First-principles data

[LDA on r2SCAN+rVV10 geometries] freestanding MgO thin film with (100) surfaces and 8 cation layers derived from the Fm-3m rocksalt structure, 2×2 cell, with 2 H2O taken up on each face per 35 Å² cell (remark: not checked against measurements): energy relative to the bulk rock salt (Fm-3m) phase and free H2O at 0 K = 37.3 meV per cation